ZrV4Mo5 [P4/mmm] | r2SCAN (remark: metallic, and in good metals electrons carry most of the heat) | B/G: 5.00 | compressional wave velocity: 5.59 km s⁻¹ | S-wave velocity VS: 2.22 km s⁻¹ | vm: 2.52 km s⁻¹ | Debye temperature: 303 K | κL,min: 0.91 W/mK
Sn2(PO4)Cl [Ama2] | r2SCAN | shear modulus: 20.3 GPa | modulus of elasticity: 50.9 GPa | Poisson's ratio σ: 0.25 | ρ: 4.28 g/cm3 | hydrostatic bulk modulus: 31.2 GPa | universal anisotropy index A^U: 0.71
Ce3AgS6 [Cmc21] | HSE06 | theoretical direct band gap: 0.26 eV
KNaSiF6 [Pnma] | r2SCAN | non-SOC r2SCAN band gap: 8.25 eV
La12Fe5C15 [P-62m] | r2SCAN | volume per atom: 17.6 Å³ per atom
Ca2MgCu4Si3 [P-4m2] | r2SCAN | C11: 162 GPa | C12: 30.8 GPa | C13: 66.6 GPa | C33: 130 GPa | C44: 42.6 GPa | C66: 40.3 GPa
Au2In3Sn [R3m] | r2SCAN | Fermi-level DOS including spin-orbit effects: 0.32 per eV per atom
Zr4PdPt [Cmmm] | r2SCAN | dNN(Zr–Pd): 2.89 Å | dNN(Zr–Pt): 2.90 Å
SrGaSn3 [C2/m] | r2SCAN | Ga 4s PDOS per atom integrated over occupied states: 1.2 | gallium 4s band centre (filled states only, Fermi level at zero): -6.18 eV | Ga 4p PDOS per atom integrated over occupied states: 2.2 | gallium 4p band centre (filled states only, Fermi level at zero): -3.24 eV | Sn 5s PDOS per atom integrated over occupied states: 1.6 | tin 5s band centre (filled states only, Fermi level at zero): -6.95 eV
C15H16N4O4 [C2221] | r²SCAN+rVV10 | N 2p PDOS per atom integrated over occupied states: 3.3 | occupied N 2p band center relative to the valence band maximum: -5.82 eV
TaIrPd [Cmcm] | r2SCAN | imaginary part of the interband dielectric function at 0.5 eV: 26 | imaginary part of the interband dielectric function at 0.75 eV: 21 | imaginary part of the interband dielectric function at 1 eV: 32 | imaginary part of the interband dielectric function at 1.25 eV: 35 | imaginary part of the interband dielectric function at 1.5 eV: 29 | imaginary part of the interband dielectric function at 2 eV: 27
MgSiF6 [R-3] | r²SCAN shifted to the HSE06 gap | refractive index in the long-wavelength limit: 1.36 | high-frequency dielectric constant: 1.85 | refractive index n (λ = 589 nm): 1.36 | birefringence Δn at long wavelengths: 0.001 | birefringence at 589 nm: 0.001 | Abbe number: 160
Rb2AuVS4 [Fddd] | r²SCAN+rVV10 | dNN(V–S): 2.18 Å | dNN(Au–S): 2.46 Å | dNN(Rb–S): 3.30 Å
ordered CdSnSb1.5As0.5 [C2], 121Sb Mössbauer spectrum | r²SCAN+rVV10 | average Mössbauer isomer shift (IS) referenced to InSb: -0.11 mm/s
V2MnIr2CuGa2 [P-4m2] | r2SCAN | Cu 3d PDOS per atom integrated over occupied states: 9.7 | copper 3d band centre (filled states only, Fermi level at zero): -3.55 eV | Ga 4s PDOS per atom integrated over occupied states: 1.2 | gallium 4s band centre (filled states only, Fermi level at zero): -8.22 eV | Ga 4p PDOS per atom integrated over occupied states: 2.7 | gallium 4p band centre (filled states only, Fermi level at zero): -4.32 eV
GaHf3N2 [P63/mmc] | r2SCAN | σ_abs/V for a small spherical nanoparticle in water at λ = 400–700 nm: 15 μm²/μm³ | σ_abs/V for a small spherical nanoparticle in water at λ = 700–1350 nm: 4.2 μm²/μm³